Computed values

Q: What does HSE06 give for BeZnGeSiN4 (I-4) (temperature: 300)?
A: The HSE06 κph(300 K) along the crystallographic c axis from the Peierls–Boltzmann equation is 61.93 W/mK.